Within r2SCAN+rVV10, α-PdBi$_2$ is found to have an enthalpy of formation of -0.21 eV/atom.
Au$_3$In (space group #59) was studied in r2SCAN meta-GGA, where its enthalpy of formation equals -0.14 eV/atom.